compound; symmetry; functional; result
tetragonal intermetallic Co2Ni9Ir; P4/mmm; DFT (r2SCAN); "site moments (Co) 2.05 μB; site moments (Ir) 0.73 μB"
Fe6CoRh; Cmmm; DFT (r2SCAN); "site moments (Co) 1.95 μB; site moments (Rh) 0.93 μB"
C34H32CoN6O6; P-1; r²SCAN+rVV10; site moments (Co) 2.60 μB
tetragonal AlAmO3 (aluminum americium oxide); I4/mcm; DFT (r2SCAN); site moments (Am) 5.56 μB
trigonal NaTlUBr6 (sodium thallium uranium bromide); P-31c; r²SCAN+U; site moments (U) 1.97 μB
orthorhombic CaMg14CrO16 (calcium magnesium chromium oxide); Pmmm; r²SCAN+U; site moments (Cr) 3.07 μB
trigonal PdGeIrO6; P-31c; DFT (r2SCAN); "site moments (Pd) -0.25 μB; site moments (Ir) 0.52 μB; site moments (O) 0.08 μB"
monoclinic Na2CrF4 (sodium chromium fluoride); P21/c; r²SCAN+U; site moments (Cr) 3.09 μB
tetragonal Ag2AlSnTe4 (silver aluminum tin telluride); I-4; r²SCAN+rVV10; site moments (Sn) 0.03 μB
tetragonal Eu4AsS3; I4/mmm; r²SCAN+rVV10; site moments (As) -0.16 μB
rhombohedral intermetallic Sr2Ni17; R-3m; DFT (r2SCAN); site moments (Sr) -0.06 μB
AgMnP2O7; P21/c; r²SCAN+U; site moments (Mn) 3.39 μB
Ni2RuRh5; I4/mmm; DFT (r2SCAN); "site moments (Ni) 1.02 μB; site moments (Ru) 1.21 μB"
orthorhombic intermetallic Co2Ir; Pnma; DFT (r2SCAN); site moments (Ir) 0.78 μB
monoclinic intermetallic NiPt8Cu2; C2/m; DFT (r2SCAN); site moments (Ni) 1.13 μB
orthorhombic Hf3Fe4P4 (hafnium iron phosphide); Immm; DFT (r2SCAN); site moments (Fe) 2.14 μB
trigonal NaTlIrF6 (sodium thallium iridium fluoride); P-31c; DFT (r2SCAN); "site moments (Ir) 0.53 μB; site moments (F) 0.04 μB"
monoclinic Tl2UCl6 (thallium uranium chloride); P21/c; r²SCAN+U; site moments (U) 1.88 μB
monoclinic PuB4O8; C2/c; DFT (r2SCAN); site moments (Pu) 3.63 μB
hexagonal Sc6IrP2 (scandium iridium phosphide); P-62m; DFT (r2SCAN); site moments (Ir) 0.09 μB
hexagonal intermetallic BaNi3Cu2; P6/mmm; DFT (r2SCAN); site moments (Ni) 0.26 μB
NpPuI6; C2/c; r²SCAN+rVV10; "site moments (Np) 3.83 μB; site moments (Pu) 4.94 μB"
tetragonal intermetallic V3RhIr2; P4/mmm; DFT (r2SCAN); site moments (Rh) -0.05 μB
monoclinic K3SrAm2O6 (potassium strontium americium oxide); C2/m; DFT (r2SCAN); site moments (Am) 5.06 μB
monoclinic intermetallic Fe3Pd6Au; P21/m; DFT (r2SCAN); site moments (Au) 0.04 μB
rhombohedral PaTi4S8 (protactinium titanium sulfide); R-3m; DFT (r2SCAN); site moments (Pa) 0.20 μB
Y2Sc2CBi2; I4/mmm; DFT (r2SCAN); "site moments (Y) 0.11 μB; site moments (Sc) 0.19 μB; site moments (C) -0.05 μB; site moments (Bi) -0.03 μB"
trigonal RbMnScF6 (rubidium manganese scandium fluoride); P312; r²SCAN+U; site moments (Mn) 4.28 μB
orthorhombic Cu2MnTe4 (copper manganese telluride); Imma; DFT (r2SCAN); site moments (Mn) 3.73 μB
tetragonal Al2Ir2CoMnTi2; P-4m2; DFT (r2SCAN); "site moments (Ti) -0.16 μB; site moments (Mn) 3.47 μB; site moments (Co) -1.58 μB"
trigonal LuCoI (lutetium cobalt iodide); P-3m1; r²SCAN+rVV10; "site moments (Lu) -0.12 μB; site moments (Co) 1.57 μB"
tetragonal intermetallic V3CrCo12; P4/mmm; DFT (r2SCAN); site moments (Cr) -2.65 μB